DFT results

Task: estimate the HSE06 result for the Zr-Pd-Au-Ga compound Zr2PdAuGa2 (space group P-3m1) (superlattice period 2 + 2).
Answer: formation energy from the elements -0.75 eV per atom

Task: estimate the GGA-PBEsol result for the vanadium tin antimonide V2SnSb (space group Pmmm) (superlattice period 1 + 1).
Answer: formation energy from the elements -0.16 eV per atom